Computed values

cubic Y2CuAu intermetallic (space group Fm-3m) by WC => density of states within about 0.4 eV of the Fermi level 0.699 states/eV per atom
GeSn7 (space group P-43m), neutral Ge interstitial, 32-atom cell by PBE+D3(BJ) => density of states within about 0.4 eV of the Fermi level 0.231 states/eV per atom
ThCr2Si2-type BaNi2As2, P dopant on an As site, with 25% phosphorus by PBE => density of states within about 0.4 eV of the Fermi level 0.696 states/eV per atom
orthorhombic niobium tungsten molybdenum selenide Nb2WMoSe8 (space group Pmm2), neutral vacant Nb site (site 2 of 2), supercell size: 24 atoms by optB88-vdW (remark: doubtful: the cells may differ in a second way, such as a distortion that only some of them made, so their differences needn't come from the stated change) => density of states within about 0.4 eV of the Fermi level 0.569 states/eV per atom
hexagonal Laves phase HfAl2 by PBEsol => density of states within about 0.4 eV of the Fermi level 0.360 states/eV per atom
monoclinic HfZr4C2N3 (space group C2/m), neutral vacant Zr site (site 2 of 2), supercell size: 30 atoms by revTPSS => density of states within about 0.4 eV of the Fermi level 0.227 states/eV per atom
rhombohedral Al4NiAg3 intermetallic (space group R-3m) by r2SCAN => density of states within about 0.4 eV of the Fermi level 0.355 states/eV per atom
tr3-CaSi2, Sb dopant on a Si site, 3.12% Sb-doped, under -1.2% (0001) epitaxial strain by PBE => density of states within about 0.4 eV of the Fermi level 0.247 states/eV per atom
tetragonal SrAl4 intermetallic (space group I4/mmm), Na dopant on a Sr site, substitution level 1/5 by PBE => density of states within about 0.4 eV of the Fermi level 0.280 states/eV per atom
trigonal V2Sn2S6TeSe (space group P3m1) by rVV10 => density of states within about 0.4 eV of the Fermi level 0.443 states/eV per atom, spin polarisation near the Fermi level 74.35 %, largest spin moment on one atom 1.139 μB
hexagonal tantalum niobium tungsten selenide TaNbW2Se8 (space group P-6m2), neutral vacant Se site (site 4 of 4), supercell size: 36 atoms by LAK => density of states within about 0.4 eV of the Fermi level 0.388 states/eV per atom
IrCuAl4 (space group I422) by PBEsol => density of states within about 0.4 eV of the Fermi level 0.389 states/eV per atom, highest zone-centre vibration of the computed cell 347.9 cm⁻¹
Pt3In7 (space group Im-3m), Hg substituting for In (4-fold site), 3.57% Hg by PBEsol => density of states within about 0.4 eV of the Fermi level 0.258 states/eV per atom
NbMoAl10 (space group R-3), neutral Mo vacancy, 48-atom cell by SCAN => density of states within about 0.4 eV of the Fermi level 0.251 states/eV per atom
Ti3CrMo2N6 (space group P-6) by AM05 => density of states within about 0.4 eV of the Fermi level 0.309 states/eV per atom, spin polarisation near the Fermi level 4.90 %, largest spin moment on one atom 0.107 μB
cubic scandium titanium nitride Sc3TiN4 (space group Pm-3m), neutral vacant N site (next to 6 Sc), supercell size: 32 atoms by r2SCAN => density of states within about 0.4 eV of the Fermi level 0.205 states/eV per atom
tetragonal titanium tantalum carbide TiTaC2 (space group P4/mmm), Hf dopant on a Ti site, substitution level 1/8 by PBEsol => density of states within about 0.4 eV of the Fermi level 0.294 states/eV per atom
SnSi5C4Ge2 (space group P3m1), As substituting for C (site 4 of 4), 1 in 12 by LDA => density of states within about 0.4 eV of the Fermi level 0.170 states/eV per atom
CaMg14Mn (space group Amm2) by LDA => density of states within about 0.4 eV of the Fermi level 0.531 states/eV per atom, spin polarisation near the Fermi level -19.53 %, largest spin moment on one atom 3.843 μB
orthorhombic niobium tungsten molybdenum selenide NbW2MoSe8 (space group Pmm2), Cl dopant on a Se site (site 1 of 4), substitution level 1/16 by rev-vdW-DF2 => density of states within about 0.4 eV of the Fermi level 0.299 states/eV per atom
tetragonal PtCuAl4 intermetallic (space group I422) by PBE => density of states within about 0.4 eV of the Fermi level 0.365 states/eV per atom
tetragonal barium iron tantalum oxide Ba2FeTaO6 (space group P4/mmm) by PBEsol (remark: doubtful: the average over energy may be far from the value at the Fermi level itself, and can even change the other way) => density of states within about 0.4 eV of the Fermi level 0.168 states/eV per atom, spin polarisation near the Fermi level -49.30 %
cubic Na5C3N6 (space group Im-3m), neutral N-on-C antisite, supercell size: 28 atoms by r2SCAN (remark: doubtful: the average over energy may be far from the value at the Fermi level itself, and can even change the other way) => density of states within about 0.4 eV of the Fermi level 0.211 states/eV per atom
trigonal SnSi3Ge4 (space group P3m1), neutral vacant Ge site (next to 1 Ge and 3 Sn), supercell size: 32 atoms by PBE => density of states within about 0.4 eV of the Fermi level 0.201 states/eV per atom
1T-PtSe2 (space group P-3m1), As dopant on a Se site, (0001)-oriented, in-plane biaxial strain of +1.6%, 1 of 18 sites doped by LDA => density of states within about 0.4 eV of the Fermi level 0.255 states/eV per atom
monoclinic HfTaSSe3 (space group Cm), Sb dopant on a S site, with 25% antimony by r2SCAN+D3(BJ) => density of states within about 0.4 eV of the Fermi level 0.336 states/eV per atom
CaF2-type CoSi2, Pt dopant on a Co site, substitution level 1/8 by r2SCAN => density of states within about 0.4 eV of the Fermi level 0.285 states/eV per atom
orthorhombic Hf7ZrC4N4 (space group Fmm2), neutral vacant C site (site 1 of 2), supercell size: 32 atoms by PBEsol => density of states within about 0.4 eV of the Fermi level 0.251 states/eV per atom
inverse perovskite Sc3AlC, neutral vacant C site, supercell size: 40 atoms by vdW-DF-C09 => density of states within about 0.4 eV of the Fermi level 0.377 states/eV per atom
rhombohedral GeSi7 (space group R3) by r2SCAN => density of states within about 0.4 eV of the Fermi level 0.077 states/eV per atom
orthorhombic barium strontium copper oxide BaSrCuO3 (space group Pmmn) by vdW-DF2 => density of states within about 0.4 eV of the Fermi level 0.127 states/eV per atom
ZrTiTe2P, isolated sheet by PBE => density of states within about 0.4 eV of the Fermi level 0.439 states/eV per atom